clean Cu(111) surface, I atom (bonded to C, and to 2 Cu of the surface) of intact adsorbed CH3I, coverage 1.14 per nm² / RPBE ΔSCF on r2SCAN+rVV10 geometries (remark: not checked against measurements) / ΔBE(I 3d5/2) vs. I bonded to C in CH3I(g) (adsorbate-free surface work function Φ added) -1.56 eV
hydroxylated monoclinic HfO2(-111), with 2.3 terminal OH and 2.3 bridging OH per nm², I atom (in HfI3; bonded to Hf) of the adsorbed product of the step O-H* + HfI4 → O-HfI3* + HI, coverage 0.76 per nm² / PBEsol ΔSCF on r2SCAN+rVV10 geometries (remark: not checked against measurements; the product may have lower forms) / I 3d5/2 XPS chemical shift referenced to the I atom bonded to Hf in the free HfI4 molecule -2.22 eV